First-principles data

[DFT (r2SCAN)] PdHgPb4 in I422, +2% uniaxial strain along [001], other dimensions held: DOS within ~0.2 eV of EF = 0.399 states/eV per atom, E_strain = 2.499 meV/atom, uniaxial normal stress (compression negative) = 1.546 GPa
[DFT (r2SCAN)] silver thallium telluride AgTlTe2 in I-4m2, No. 119 (remark: doubtful): DOS within ~0.2 eV of EF = 0.364 states/eV per atom
[DFT-PBE] Ni: DOS within ~0.2 eV of EF = 1.696 states/eV per atom, average Fermi velocity = 2.758 10⁵ m/s, spin polarization near the Fermi level = -79.49 %, VRH shear modulus G = 93.86 GPa, Hill-averaged Young's modulus = 243.0 GPa, single-crystal elastic constant C11 = 274.3 GPa [measured: shear modulus 77 GPa (annealed), Young's modulus 210 GPa (fcc), C11 245 GPa (fcc)]
[DFT-PBE] B2 LaMg in Pm-3m (remark: doubtful): DOS within ~0.2 eV of EF = 1.075 states/eV per atom, single-crystal elastic constant C11 = 47.15 GPa
[LAK] RuNbO4 in Cmmm: DOS within ~0.2 eV of EF = 0.340 states/eV per atom, spin polarization near the Fermi level = -71.23 %, maximum local spin moment = 0.974 Bohr magnetons
[DFT (LDA)] Y2ZrNb in Pmm2: DOS within ~0.2 eV of EF = 1.201 states/eV per atom, average Fermi velocity = 2.496 10⁵ m/s
[DFT (r2SCAN)] γ-Nb4N3, at 4 GPa: DOS within ~0.2 eV of EF = 0.355 states/eV per atom
[DFT-PBEsol] hafnium vanadium platinum silicide Hf2VPtSi4 in Pm, No. 6: DOS within ~0.2 eV of EF = 0.482 states/eV per atom
[DFT-PBE] zirconium indium aluminum carbide Zr4InAlC2 in P-6m2, No. 187, on the lattice of Zr4CdAlC2: DOS within ~0.2 eV of EF = 0.315 states/eV per atom
[DFT (LDA)] PtCu in P3m1, +1.5% biaxial strain in the (0001) plane: DOS within ~0.2 eV of EF = 0.576 states/eV per atom, E_strain = 7.811 meV/atom, average of the two in-plane principal stresses (tension taken as positive) = 6.110 GPa
[DFT-PBEsol] titanium niobium oxide TiNbO4 in Cmmm, No. 65, -3% biaxial strain in the (100) plane: DOS within ~0.2 eV of EF = 0.487 states/eV per atom, E_strain = 39.90 meV/atom, average of the two in-plane principal stresses (tension taken as positive) = -20.69 GPa
[SCAN] ordered Nb0.25Ta0.75Si in Pmmm, No. 47: DOS within ~0.2 eV of EF = 0.421 states/eV per atom
[DFT-PBE] MnFe3Ni4 intermetallic in I4/mmm, No. 139, +1.5% uniaxial strain along [001]: DOS within ~0.2 eV of EF = 0.939 states/eV per atom, spin polarization near the Fermi level = -18.15 %, maximum local spin moment = 2.882 Bohr magnetons, E_strain = 1.233 meV/atom, uniaxial normal stress (compression negative) = 1.779 GPa
[DFT-PBE] MgZrRuIn intermetallic in P4mm, No. 99, +1.5% uniaxial strain along [110]: DOS within ~0.2 eV of EF = 0.490 states/eV per atom, average Fermi velocity = 4.283 10⁵ m/s
[DFT (r2SCAN)] ordered Si0.5Ge0.5 in I-4m2, No. 119: DOS within ~0.2 eV of EF = 0.339 states/eV per atom, average Fermi velocity = 13.87 10⁵ m/s
[rev-vdW-DF2] tin rhenium selenide SnReSe4 in P2/m, No. 10, at 1.5 GPa: DOS within ~0.2 eV of EF = 0.630 states/eV per atom, maximum local spin moment = 0.000 Bohr magnetons
[DFT (r2SCAN)] TiSe in P63/mmc: DOS within ~0.2 eV of EF = 0.528 states/eV per atom
[DFT-PBEsol] ordered Sn0.25Si0.25Ge0.5 in R3m, No. 160, +1.6% biaxial strain in the (0001) plane: DOS within ~0.2 eV of EF = 0.053 states/eV per atom
[DFT-PBEsol] PdNiGe2 in Pmn21: DOS within ~0.2 eV of EF = 0.263 states/eV per atom
[DFT-PBE] Mg2PtGa in F-43m, on the lattice of Li2PtGa: DOS within ~0.2 eV of EF = 0.240 states/eV per atom, average Fermi velocity = 10.35 10⁵ m/s, direction-averaged Drude plasma frequency = 7.063 eV, orientationally averaged ρλ figure of merit = 10.69 10⁻¹⁶ Ω m²
[rev-vdW-DF2] B1-MoN in Fm-3m, No. 225: DOS within ~0.2 eV of EF = 0.852 states/eV per atom, average Fermi velocity = 6.031 10⁵ m/s, structural energy difference relative to the P63/mmc form = 383.7 meV/atom
[DFT (LDA)] Co6IrNi in P-6m2: DOS within ~0.2 eV of EF = 1.060 states/eV per atom, spin polarization near the Fermi level = -14.33 %, maximum local spin moment = 1.562 Bohr magnetons
[DFT (r2SCAN)] ordered Zr0.5Ti0.5Si in Pmc2_1, No. 26, +1% uniaxial strain along [001]: DOS within ~0.2 eV of EF = 0.262 states/eV per atom
[DFT (r2SCAN)] CoMnCTe in Pmn2_1, No. 31: DOS within ~0.2 eV of EF = 0.431 states/eV per atom, spin polarization near the Fermi level = -12.38 %, maximum local spin moment = 2.556 Bohr magnetons
[PW91] rock-salt HfN: DOS within ~0.2 eV of EF = 0.311 states/eV per atom, average Fermi velocity = 10.71 10⁵ m/s, VRH shear modulus G = 155.1 GPa, Hill-averaged Young's modulus = 391.1 GPa, single-crystal elastic constant C11 = 588.9 GPa, single-crystal elastic constant C12 = 114.4 GPa [measured: shear modulus 202 GPa (cubic), Young's modulus 420 GPa (ceramic, 298 K, stoichiometric, porosity unknown), C11 679 GPa (rock salt), C12 119 GPa (rock salt)]
[revTPSS] TaMoCN in P3m1, No. 156: DOS within ~0.2 eV of EF = 0.265 states/eV per atom, average Fermi velocity = 3.650 10⁵ m/s
[optB88-vdW] HfSnP2I2 in Pm, No. 6, -3% biaxial strain in the (100) plane: DOS within ~0.2 eV of EF = 0.358 states/eV per atom, E_strain = 12.18 meV/atom, average of the two in-plane principal stresses (tension taken as positive) = -2.173 GPa
[DFT (LDA)] Ag5NiSn2 intermetallic in Pmm2, No. 25, at 12 GPa: DOS within ~0.2 eV of EF = 0.315 states/eV per atom
[DFT (r2SCAN)] LiVNBr in P-6m2, No. 187: DOS within ~0.2 eV of EF = 0.211 states/eV per atom, spin polarization near the Fermi level = 90.74 %, maximum local spin moment = 1.055 Bohr magnetons
[DFT (r2SCAN)] B2 AuZn in Pm-3m: DOS within ~0.2 eV of EF = 0.229 states/eV per atom, average Fermi velocity = 15.26 10⁵ m/s
[optB86b-vdW] NbWIr6 intermetallic in P-6m2, No. 187, +1% uniaxial strain along [0001]: DOS within ~0.2 eV of EF = 0.465 states/eV per atom
[DFT (r2SCAN)] lead germanide PbGe in P6_3mc, No. 186: DOS within ~0.2 eV of EF = 0.098 states/eV per atom